Computed values

Crystal & Symmetry & Case & Method & Remark & Specific surface energy [J/m²] \\
\hline
BiScO3 & R3c & (01-12) surface & r2SCAN & - & 0.75 \\
Rb$_{5}$PdO$_{2}$Te & P4/mmm & (201) surface & r²SCAN+rVV10 & - & 0.34 \\
Al3Ge10P3 & Pmm2 & (100) surface & r²SCAN+rVV10 & may be polar & 1.28 \\
ScSeS & P$\bar{1}$ & (010) surface & r2SCAN & - & 0.31 \\
Bi8Zr3Ti5O28 & P1 & (-112) surface & r2SCAN & - & 0.90 \\
CsTlBa$_{2}$V$_{2}$O$_{8}$ & P2$_{1}$ & (101) surface & r2SCAN & - & 0.50 \\
NaGaGeSe$_{4}$ & I$\bar{4}$ & (101) surface & r²SCAN+rVV10 & may be polar & 0.47 \\
LiTl2FeF6 & Fm-3m & (111) surface & r2SCAN & may be polar & 0.47 \\
Ge2Sb2S7 & Fdd2 & (100) surface & r2SCAN & - & 0.18 \\
Sr$_{3}$NbO$_{5}$ & P4/mmm & (110) surface & r²SCAN+rVV10 & - & 0.95 \\
Hf$_{2}$C & R$\bar{3}$m & (10$\bar{1}$7) surface & r²SCAN+D4 & - & 2.20 \\
Pd$_{5}$Au$_{2}$O$_{8}$ & C2/m & (42$\bar{1}$) surface & r2SCAN & - & 1.07 \\
ZnSn$_{4}$Te$_{5}$ & P3m1 & (11$\bar{2}$0) surface & r²SCAN+rVV10 & - & 0.41 \\
LiBa$_{2}$GaP$_{2}$S & I$\bar{4}$m2 & (105) surface & r2SCAN & may be polar & 0.58 \\
Cd$_{2}$ZnTe$_{3}$ & P4$_{2}$/mmc & (101) surface & r²SCAN+rVV10 & - & 0.20 \\
Fe$_{3}$Co$_{4}$Ga & Im$\bar{3}$m & (110) surface & r2SCAN & - & 2.48 \\